Formula; Space group; Functional; Density of states at the Fermi level [per eV per atom]
Y-Ni-In compound Y₆Ni₂In; Immm; DFT (r2SCAN); 0.83
Y-Cu-Au compound Y₂Cu₃Au; Fmmm; DFT (r2SCAN); 0.52
SrNi2Ga3; Cmcm; DFT (r2SCAN); 0.49
Sr₃Ge₂Si₂; Immm; DFT (r2SCAN); 0.50